Computed values

According to r²SCAN, cubic SmHg3 (Pm-3m) has a formation energy of -0.41 eV atom⁻¹. According to r²SCAN, GdPdIn (P-62m) has a largest site-resolved magnetic moment of 7.15 Bohr magnetons, a magnetisation μ_0M of 1.31 T, a modulus of the electron spin polarization P(E_F) of 11 % and an energetic preference for ferromagnetism over the lowest-lying alternative ordering of 7 meV per magnetic atom. According to r²SCAN, tetragonal Cs2PdI4 (I4/mmm) has a density ρ of 4.01 g/cm3, an E_hull (compound itself excluded from the hull) of -6 meV/atom and a cohesive energy of 2.65 eV atom⁻¹. According to r²SCAN, rhombohedral Ti5SnC3S (R3m) has a formation energy of -1.10 eV atom⁻¹. According to r²SCAN+U, KFeGeO4 (P321) has a formation energy of -1.84 eV atom⁻¹. According to r²SCAN+U, Ni10Si3O16 (R-3m) has a density ρ of 5.65 g/cm3 and an E_hull (compound itself excluded from the hull) of -2 meV/atom. At the r²SCAN level, rhombohedral Sr2BN2Br (R-3m) shows a shear modulus G of 17 GPa and a Young's modulus of 46 GPa. At the r²SCAN level, K2Li3AuO4 (C2/m) shows a net magnetic moment μ of 0.00 μ_B/atom. At the HSE level, orthorhombic SmAlO3 (Pnma) shows a formation energy of -3.43 eV atom⁻¹. Experiment gives it a formation enthalpy of -1790 kJ/mol (perovskite, 298 K). According to r²SCAN, Co9H (R-3m) has a density ρ of 8.93 g/cm3, a cohesive energy of 4.46 eV atom⁻¹ and a N(E_F) of 0.70 per eV per atom. According to r²SCAN, rhombohedral K5Au9 (R3m) has a net magnetic moment μ of 0.00 μ_B/atom. According to HSE, tetragonal LiGeBO4 (I-4) has a calculated smallest valence-to-conduction band separation at the same k-point of 6.95 eV. At the r²SCAN level, monoclinic BaCu2Ge2 (C2/m) shows a formation energy of -0.34 eV atom⁻¹. According to r²SCAN, rhombohedral MgZnFe4O8 (R3m) has a largest site-resolved magnetic moment of 3.86 Bohr magnetons, a magnetisation μ_0M of 0.79 T and an energetic preference for ferromagnetism over the lowest-lying alternative ordering of -198 meV per magnetic atom. In the lab, Mg0.5Zn0.5Fe2O4 (alloy, Fd-3m) shows a saturation magnetisation of 0.35 T (ceramic). At the r²SCAN+U level, orthorhombic AlMoO4 (Cmmm) shows a shear modulus G of 130 GPa and a Young's modulus of 331 GPa. At the PBEsol, on the structure from r²SCAN+U, of the electrons alone level, rhombohedral NaMnCl4 (R-3) shows a PBEsol refractive index of 2.065 and a PBEsol-calculated refractive-index anisotropy Δn of 0.003.